Calculated properties

r2SCAN run on alpha-SrSi2 finished: density ρ = 3.41 g cm⁻³, E_hull (compound itself excluded from the hull) = -31 meV atom⁻¹, atomisation energy per atom = 4.13 eV atom⁻¹, D(E_F) = 0.11 per eV per atom; vs observed: density 3.35 g/cm³ (cubic)
r²SCAN+rVV10 run on ordered Mg0.5Hg0.25Zn0.25Se (No. 121) finished: density ρ = 5.09 g cm⁻³, E_hull (compound itself excluded from the hull) = 26 meV atom⁻¹, atomisation energy per atom = 3.08 eV atom⁻¹
r2SCAN run on Er3Fe4Ge4 (No. 71) finished: density ρ = 8.89 g cm⁻³, E_hull (compound itself excluded from the hull) = 32 meV atom⁻¹, D(E_F) = 0.54 per eV per atom
r2SCAN run on Hf2IrPd3 (P4mm) finished: density ρ = 14.34 g cm⁻³, E_hull (compound itself excluded from the hull) = 205 meV atom⁻¹, atomisation energy per atom = 6.09 eV atom⁻¹, D(E_F) = 0.59 per eV per atom